Ag2CuAl2 (Imm2, #44) by PET-OMat-S (machine-learned potential) (remark: doubtful: it relaxed to a cell whose proportions differ from the given one's by over 8%; without LO-TO splitting) => top optical phonon 308 cm⁻¹
Mn2Ag2AlS6 (010) (C2/m, #12), thickness t = 15.2 Å by GGA-PBEsol => density of states within about 0.2 eV of the Fermi level 0.419 states/eV per atom, spin polarisation near the Fermi level -35.47 %, largest spin moment on one atom 2.994 μB
WMoTe4 (Cmm2, #35), two-dimensional crystal, N = 2 layers by HSE => theoretical band gap 1.46 eV
Sc3Pd2Ni (P-3m1) by SevenNet-0 (machine-learned potential) (remark: without LO-TO splitting) => top optical phonon 187 cm⁻¹
Zr5AgIn4 (P4/mmm, #123) by MACE-MPA-0 (machine-learned potential) => bulk modulus 98 GPa
Cd4HgSeTe4 (Cm, #8) by r²SCAN => lattice constant a 7.939 Å, lattice constant b 4.583 Å, lattice constant c 18.85 Å
YScAs (101) (P4/nmm, #129), thickness t = 14.4 Å by HISS => theoretical band gap 0.00 eV
Pd8Al7Ir (P1, #1), closely spaced dopants by HISS (remark: doubtful: it includes the strain energy of another functional's geometry) => interaction energy of the pair (negative for attraction) -0.993 eV
Mg2VO3 (Immm, #71), point defect Vac_Mg×, 48-atom supercell, referenced to the pure elements by GGA-PBEsol => defect formation energy 1.20 eV
Nb5Se4 (101) (I4/m, #87), thickness t = 6.4 Å by HSEsol => work function 3.90 eV
Sn3PtS8 (P-3m1, #164) by LDA (remark: doubtful: it includes the strain energy of another functional's geometry) => energy of mixing from SnS2 and PtS2 in the P-3m1 structure -20.07 meV/atom
Pd3Te2 (R32), (0001) surface, 7.9 Å film by HISS => theoretical band gap 0.00 eV